Simulation summary

## orthorhombic Ba2MnInO5 [No. 46]
r2SCAN+U results
crystal density: 6.25 g/cc

## hexagonal NaTl2Ag3S3 [No. 194]
r2SCAN+rVV10 results
crystal density: 7.06 g/cc
ΔE vs. competing phases: 25 meV atom⁻¹
cohesion energy: 3.14 eV atom⁻¹